DFT results

DFT (r2SCAN) gives rhombohedral calcium magnesium oxide CaMg₃O₄ (R3̄m, no. 166) a formation energy from the elements of -3.0 eV per atom.
DFT (r2SCAN) predicts that tetragonal copper gallium oxide CuGaO₂ (P4̄m2, no. 115) has a formation energy from the elements of -1.3 eV per atom.
r2SCANh gives MoSn15Ge8Si7As (P1) a formation energy from the elements of 0.2 eV per atom.
DFT (r2SCAN) gives rhombohedral yttrium nitride Y₂N (R3̄m, no. 166) a formation energy from the elements of -1.2 eV per atom.